[DD-PBE0 on HSE06 geometries] alpha-quartz SiO2 [P3221], (Zr_Si + C_Si) complex, charge +1, spin 1/2, about C1 symmetry, nucleus: O with 2 Si at 1.60 to 1.63 Å, 2.52 Å from the atom with the most spin: isotropic ¹⁷O hyperfine coupling a = -4.71 MHz, axial ¹⁷O hyperfine coupling b (A∥ = a + 2b) = -8.72 MHz, quadrupole coupling eQVzz/h of ¹⁷O = -5.23 MHz, net spin on the atom (in its Voronoi cell) = 0.043 electrons
[DD-PBE0 on HSE06 geometries] hafnon (HfSiO4), (Ti_Hf + B_Si) complex, charge 0, spin 1/2, about Cs symmetry, nucleus: O with 1 Ti at 2.03 Å, 1 B at 2.27 Å and 1 Hf at 2.31 Å, with the most spin (remark: a lower, rearranged state exists): isotropic ¹⁷O hyperfine coupling a = -44.9 MHz, axial ¹⁷O hyperfine coupling b (A∥ = a + 2b) = -134 MHz, quadrupole coupling eQVzz/h of ¹⁷O = -15.2 MHz, net spin on the atom (in its Voronoi cell) = 0.944 electrons
[r2SCAN on HSE06 geometries] theta-Al2O3 [C2/m], (N_O + N_O) complex, charge +1, spin 1/2, on the O site with 3 Al at a mean 1.79 Å and the O site with 3 Al at a mean 1.79 Å, about C2h symmetry, nucleus: O with 3 Al at 1.73 to 1.91 Å, 3.22 Å from the atom with the most spin, mean of 4 alike (remark: this charge is never the stable one; in a test radical the isotropic part was over 25% off the all-electron value): isotropic ¹⁷O hyperfine coupling a = -0.36 MHz, axial ¹⁷O hyperfine coupling b (A∥ = a + 2b) = -0.71 MHz
[DD-PBE0 on HSE06 geometries] ordered Hf0.5Zr0.5O2 [Pc], (Y_Hf + Ga_Hf) complex, polar orthorhombic phase, Hf and Zr in alternate (001) planes, charge -1, spin 1/2, about C1 symmetry, nucleus: O with 1 Ga at 1.95 Å, 1 Zr at 2.27 Å and 1 Y at 2.52 Å, with the most spin (remark: a lower, rearranged state exists): isotropic ¹⁷O hyperfine coupling a = -44.9 MHz, axial ¹⁷O hyperfine coupling b (A∥ = a + 2b) = -102 MHz, quadrupole coupling eQVzz/h of ¹⁷O = -10.4 MHz, net spin on the atom (in its Voronoi cell) = 0.661 electrons
[r2SCAN on HSE06 geometries] MgO, (Na_Mg + N_O) complex, charge +3, spin 1/2, about C1 symmetry, nucleus: O with 5 Mg at 2.02 to 2.14 Å and 1 Na at 2.27 Å, 2.47 Å from the atom with the most spin (remark: in a test radical the isotropic part was over 25% off the all-electron value): isotropic ¹⁷O hyperfine coupling a = -18.0 MHz, axial ¹⁷O hyperfine coupling b (A∥ = a + 2b) = -14.5 MHz
[DD-PBE0 on HSE06 geometries] monoclinic ZrO2 [P21/c], Li on Zr's site, charge -2, spin 1/2, about C1 symmetry, nucleus: O with 3 Zr at 2.03 to 2.18 Å, 2.85 Å from the atom with the most spin (remark: this charge is never the stable one): isotropic ¹⁷O hyperfine coupling a = -5.47 MHz, axial ¹⁷O hyperfine coupling b (A∥ = a + 2b) = -5.96 MHz, quadrupole coupling eQVzz/h of ¹⁷O = -0.94 MHz, net spin on the atom (in its Voronoi cell) = 0.033 electrons
[r2SCAN on HSE06 geometries] monoclinic HfO2 [P21/c], Y on Hf's site next to interstitial H, charge +1, spin 1/2, about C1 symmetry, nucleus: O with 3 Hf at 2.06 to 2.16 Å, 2.64 Å from the atom with the most spin (remark: in a test radical the isotropic part was over 25% off the all-electron value): isotropic ¹⁷O hyperfine coupling a = -19.4 MHz, axial ¹⁷O hyperfine coupling b (A∥ = a + 2b) = -18.1 MHz
[DD-PBE0 on HSE06 geometries] anatase TiO2, (H_i + Mg_Ti) complex, charge 0, spin 1/2, about Cs symmetry, nucleus: O with 3 Ti at 1.91 to 2.00 Å, 2.7 Å from the atom with the most spin, mean of 2 alike (remark: this charge is never the stable one): isotropic ¹⁷O hyperfine coupling a = -8.86 MHz, axial ¹⁷O hyperfine coupling b (A∥ = a + 2b) = -7.31 MHz, quadrupole coupling eQVzz/h of ¹⁷O = -1.11 MHz, net spin on the atom (in its Voronoi cell) = 0.042 electrons
[PBEsol on HSE06 geometries] A-La2O3, (O_i + Hf_La) complex, charge 0, spin 1/2, about Cs symmetry, nucleus: O with 1 Hf at 2.02 Å, 1 O at 2.13 Å and 2 La at 2.47 Å, part of the defect, 2.13 Å from the atom with the most spin (remark: this charge is never the stable one): isotropic ¹⁷O hyperfine coupling a = -53.0 MHz, axial ¹⁷O hyperfine coupling b (A∥ = a + 2b) = -65.8 MHz, quadrupole coupling eQVzz/h of ¹⁷O = -7.25 MHz, net spin on the atom (in its Voronoi cell) = 0.432 electrons